Computed values

- orthorhombic YScNi10 (space group Pmmm, no. 47): r2SCAN plasma frequency 4.19 eV, rms Fermi velocity 3.46 ×10⁵ m/s, resistivity times mean free path 11.2 ×10⁻¹⁶ Ω m², lowest plasma frequency 3.95 eV, highest plasma frequency 4.58 eV, resistivity times mean free path along best axis 8.99 ×10⁻¹⁶ Ω m²